DFT results

Task: estimate the r2SCAN+rVV10 result for the reaction SiMe3(NMe2) → SiMe3* + NMe2* (dissociative adsorption) on uncovered Ti(0001) surface (lateral cell area of 1.19 nm²) (remark: may bind too weakly, as it quenches the slab's magnetism in r2SCAN+rVV10; r2SCAN+rVV10's magnetism here may be an artefact).
Answer: zero-point correction to the adsorption energy before reaction -0.02 eV

Task: estimate the r2SCAN+rVV10 result for the reaction O-H* + MgCp2 → O-Mg(C5H5)* + CpH (first ligand exchange) on hydroxylated anatase TiO$_2$(001) with 4.7×10¹⁴ cm⁻² terminal OH groups (lateral cell area of 1.28 nm²) (remark: a structure isn't fully relaxed).
Answer: zero-point correction to the adsorption energy before reaction -0.05 eV

Q: What does r2SCAN+rVV10 give for the reaction Ti(NMe2)4 → Ti(NMe2)3* + NMe2* (dissociative adsorption) on uncovered GaAs(110) surface (lateral cell area of 1.35 nm²)?
A: The zero-point correction to the adsorption energy before reaction is 0.05 eV and the zero-point correction to the reaction energy (from the separated reactants to the product) is -0.01 eV.

Q: What does r2SCAN+rVV10 give for the reaction O-ZnCl* + H2O → O-Zn(OH)* + HCl (co-reactant's ligand exchange; following O-H* + ZnCl2 → O-ZnCl* + HCl; the grafted Zn is bonded to one O and one OH of the surface) on a-InGaZnO$_4$ (6.9 OH/nm²) (lateral cell size 1.16 nm²) (remark: one patch of a glass that a learned potential made)?
A: The zero-point correction to the adsorption energy before reaction is 0.11 eV and the zero-point correction to the reaction energy (from the separated reactants to the separated products) is -0.04 eV.

Q: What does r2SCAN+rVV10 give for the reaction O-H* + ZrCp(NMe2)3 → O-Zr(C5H5)(NMe2)2* + HNMe2 (first ligand exchange) on α-Al$_2$O$_3$(0001) carrying 5.1 terminal OH/nm² and 5.1 bridging OH/nm² (lateral cell area of 1.37 nm²)?
A: The zero-point correction to the adsorption energy before reaction is 0.05 eV.

Task: estimate the r2SCAN+rVV10 result for the ligand transfer Cl* + HCOOH → HCOO* + HCl, which hands HCOO to the added Co atom (originally bonded to 4 Cl) on CoCl$_2$(10$\bar{1}$4) with a single extra CoCl$_2$ formula unit (A = 1.49 nm² per surface cell).
Answer: zero-point correction to the adsorption energy before reaction 0.06 eV and zero-point correction to the reaction energy (from the separated reactants to the separated products) -0.10 eV

Q: What does r2SCAN+rVV10 give for the reaction AsH2C(CH3)3(g) → AsH2* + C(CH3)3* (dissociative adsorption; AsH2 goes to the In atom and C(CH3)3 to the P atom) at two bonded surface atoms (bare In and bare P) on clean InP (110) facet (lateral cell area of 1.47 nm²)?
A: The zero-point correction to the adsorption energy before reaction is 0.01 eV and the zero-point correction to the reaction energy (from the separated reactants to the product) is -0.02 eV.

Task: estimate the r2SCAN+rVV10 result for the reaction O-H* + Si2Cl6 → O-Si(SiCl3)Cl2* + HCl (first ligand exchange; SiCl3 = trichlorosilyl) on SiO$_2$(0001) face of α-quartz with a geminal silanol density of 9.7 per nm² (lateral cell area of 1.44 nm²).
Answer: zero-point correction to the adsorption energy before reaction 0.01 eV and zero-point correction to the reaction energy (from the separated reactants to the separated products) -0.12 eV